LaAg2In2 in I4/mmm by r2SCAN meta-GGA => average QTAIM charge of La 1.55 e, average QTAIM charge of Ag -0.57 e, average QTAIM charge of In -0.20 e
RhTe2S6 in C2/m by r2SCAN+rVV10 => plasma energy ħω_p 1.46 eV, RMS Fermi velocity 3.42 ×10⁵ m/s, bulk resistivity × electron mean free path 81.0 ×10⁻¹⁶ Ω m², lowest Drude plasma frequency 0.67 eV, maximum Drude plasma frequency 2.20 eV, ρ × λ (best axis) 37.0 ×10⁻¹⁶ Ω m²
KAlH4 in Pnma by r2SCAN shifted to the HSE06 gap => lowest photon energy with direct absorption coefficient α_dir ≥ 1 μm⁻¹ 6.48 eV, calculated energy difference ΔE (absorption onset minus band gap) 0.26 eV, lowest photon energy with direct absorption coefficient α_dir ≥ 10 μm⁻¹ 6.61 eV, α at 589 nm (direct transitions only) 0.00 per μm, ideal solar cell efficiency for a 0.5 μm thick absorber with direct absorption only 0.0 %
In4SnTe3 in I4/mcm by r2SCAN+rVV10 => C_abs/V of a small sphere in water (400–700 nm) 8.5 μm²/μm³, C_abs/V of a small sphere in water (700–1350 nm) 1.9 μm²/μm³
Ag3RhF6 in Fmmm by HSE06 hybrid DFT => calculated Eg^dir 2.61 eV, calculated band-gap energy (incl. SOC) 2.45 eV
AgSbTe in C2/m by r2SCAN+rVV10 => plasma energy ħω_p 2.13 eV, RMS Fermi velocity 4.79 ×10⁵ m/s, bulk resistivity × electron mean free path 62.7 ×10⁻¹⁶ Ω m², lowest Drude plasma frequency 1.37 eV, maximum Drude plasma frequency 3.00 eV, ρ × λ (best axis) 42.3 ×10⁻¹⁶ Ω m²
Mg3PdIn3Ge2 in P-62m by r2SCAN meta-GGA => plasma energy ħω_p 4.11 eV, RMS Fermi velocity 8.52 ×10⁵ m/s, bulk resistivity × electron mean free path 27.4 ×10⁻¹⁶ Ω m², lowest Drude plasma frequency 3.39 eV, maximum Drude plasma frequency 5.25 eV, ρ × λ (best axis) 18.6 ×10⁻¹⁶ Ω m²
Hg2SnCl2 in R-3m by r2SCAN+rVV10 => minimum Sn–Cl interatomic distance 2.85 angstrom, distance between nearest mercury atoms 3.16 angstrom